RPBE on rescaled r2SCAN geometries gives the V_Mo–H complex in tetragonal molybdenum disilicide (space group I4/mmm) (hydrogen with 1 Si in its first coordination shell) (remark: not checked against measurements) a vacancy trapping energy of interstitial hydrogen neglecting zero-point energy (positive when trapping is favorable) of 0.59 eV and a zero-point-corrected vacancy binding energy E$_{bind}$ of interstitial H (ZPE from r2SCAN, positive when binding is favorable) of 0.63 eV.